First-principles data

Calculations on O1-NiO2 (P-3m1) (+1.5% biaxial strain in the (0001) plane) with LDA yield a strain energy per atom of 5.811 meV per atom and a mean biaxial stress (tension positive) of 6.616 GPa.
With MACE-MPA-0 (machine-learned potential), we obtain for Ta2Nb2C3Si (R3m) (-0.75% uniaxial strain along [0001]) a strain energy per atom of 0.463 meV per atom and a uniaxial stress σ (positive in tension) of -1.520 GPa.
With PET-OMat-S (machine-learned potential), we obtain for a 2D form of Zn2In2S5 (biaxially strained in plane by +1%) a strain energy per atom of 1.428 meV per atom and an average in-plane stress (tensile positive) of 1.516 N/m.
With MACE-MPA-0+D3(BJ) (machine-learned potential), we obtain for SnSSe (P21/m) (+1.6% biaxial strain in the (100) plane, other dimensions held) a strain energy per atom of 5.394 meV per atom and a mean biaxial stress (tension positive) of 2.160 GPa.
Calculations on ScInO3 (R32, No. 155) ((0001) plane strained biaxially by -1.5%) with MACE-MPA-0 (machine-learned potential) yield a strain energy per atom of 5.483 meV per atom and a mean biaxial stress (tension positive) of -4.656 GPa.
With GFN1-xTB (tight binding), we obtain for Ga6N5P (Cm, No. 8) ((001) plane strained biaxially by +3%) a strain energy per atom of 12.05 meV per atom and a mean biaxial stress (tension positive) of 4.263 GPa.
With GFN1-xTB (tight binding), we obtain for Ga3AlO6 (Cm) (-3% biaxial strain in the (001) plane) a strain energy per atom of 16.62 meV per atom and a mean biaxial stress (tension positive) of -8.293 GPa.
With MACE-MPA-0 (machine-learned potential), we obtain for HfSnSi2O8 (I-4m2, No. 119) ((001) plane strained biaxially by -1.5%) a strain energy per atom of 5.528 meV per atom and a mean biaxial stress (tension positive) of -5.563 GPa.
Calculations on TaWC2 (R-3m, No. 166) (+2.4% uniaxial deformation along [0001]) with PET-OMat-S (machine-learned potential) yield a strain energy per atom of 7.306 meV per atom and a uniaxial stress σ (positive in tension) of 8.822 GPa.
Calculations on Cd5Se3Te2 (Imm2) (+3.38% shear strain between [100] and [001]) with bond-order (force field) yield a strain energy per atom of 2.528 meV per atom and a shear component of the stress tensor of 0.818 GPa.
Calculations on trigonal tellurium (-0.5% uniaxial deformation along [1-100]) with PBE+D3(BJ) yield a strain energy per atom of 0.079 meV per atom and a uniaxial stress σ (positive in tension) of -0.151 GPa.
Calculations on ordered Sn0.5Ge0.5 (Pmm2, No. 25) (-2% uniaxial deformation along [010]) with GFN1-xTB (tight binding) yield a strain energy per atom of 1.935 meV per atom and a uniaxial stress σ (positive in tension) of -1.169 GPa.